Computed values

According to r²SCAN on HSE06 geometries, a vacancy of Si next to interstitial O in beta-Si3N4 (P63/m) (charge -3, spin 1/2, about Cs symmetry, nucleus: N with 2 Si at 1.61 to 1.62 Å, 2.71 Å from the atom with the most spin, mean of 2 alike) (remark: in a test radical the isotropic part was over 25% off the all-electron value) has an isotropic ¹⁴N hyperfine coupling a of 3.06 MHz and an axial ¹⁴N hyperfine coupling b (A∥ = a + 2b) of 1.36 MHz.